We ran SevenNet-l3i5 (machine-learned potential) on HfZrNi2 (space group Amm2) (remark: without LO-TO splitting) and found that its highest phonon wavenumber at q = 0 (without LO–TO splitting) is 192 cm^-1.